## SiO₂(101) (α-cristobalite) with a trimethylsilyl (TMS) coverage of 2.4 nm⁻², bound through O, and an OH coverage of 2.4 nm⁻², etch step (*O)Si(CH3)3 + HF(g) + HF(g) → *OH + HF(g) + SiF(CH3)3(g) (HF breaking the last Si-O back bond, with a second HF as the proton's relay), 1.63 nm² cell
HSE06-D3(BJ)//r²SCAN+rVV10 results
remark: not checked against measurements
ΔEco-ads of the two molecules prior to reaction (negative means binding): -1.22 eV
overall reaction energy, separated reactants to separated products: -0.31 eV
reaction energy from the separated reactants to the adsorbed products, before desorption: -1.13 eV
desorption energy (E_des) of both product molecules: 0.82 eV

## Si(100)-(2×1):H with one H on each dimer atom, etch step (*O)2(*SiH)SiF + HF(g) + H2O(g) → (*O)2SiF2 + *SiH2 + H2O(g) (HF breaking the Si-Si dimer bond, with H2O as the proton's relay; O inserted in two of its back bonds), 1.18 nm² cell
RPBE//r²SCAN+rVV10 results
remark: not checked against measurements
ΔEco-ads of the two molecules prior to reaction (negative means binding): -0.22 eV
overall reaction energy, separated reactants to separated products: -1.44 eV
reaction energy from the separated reactants to the adsorbed products, before desorption: -1.33 eV
energy of the desorbed gaseous product relative to its adsorbed state: -0.10 eV

## β-Si₃N₄ (0001) surface with NH₂ and NH densities of 6.0 and 6.0 nm⁻², respectively, reaction N-Hf(C5H5)(NMe2)2* + NH3 + NH3 → N-Hf(C5H5)(NH2)(NMe2)* + HNMe2 + NH3 (co-reactant's ligand exchange; following N-H* + HfCp(NMe2)3 → N-Hf(C5H5)(NMe2)2* + HNMe2; the grafted Hf is bonded to one NH of the surface), 1.50 nm² cell
ωB97M-V//r²SCAN+rVV10 results
remark: not checked against measurements
joint adsorption energy of the two molecules in the pre-reaction state, bound if negative: -0.78 eV
reaction energy ΔE, separated reactants → separated products: 0.11 eV
reaction energy ΔE, separated reactants → separated products, at the most favorable site found: -0.13 eV
reaction energy from separated reactants to adsorbed products, before desorption: -0.38 eV
desorption energy E_des of both volatile products: 0.49 eV

## OH-terminated a-InGaZnO₄, 6.9 OH/nm², etch step *Zn + *OH + HF(g) + H2O(g) → *Zn-F + H2O(g) + H2O(g) (HF turning OH into H2O, with H2O as the proton's relay, with its F going to Zn), 1.16 nm² cell
ωB97M-V//r²SCAN+rVV10 results
remark: not checked against measurements; one patch of a glass that a learned potential made; the surface is metastable, as it has a lower form
ΔEco-ads of the two molecules prior to reaction (negative means binding): -1.60 eV
overall reaction energy, separated reactants to separated products: 0.88 eV
ΔE_rxn (separated reactants → separated products, most favourable site found): -0.31 eV
reaction energy from the separated reactants to the adsorbed products, before desorption: -1.36 eV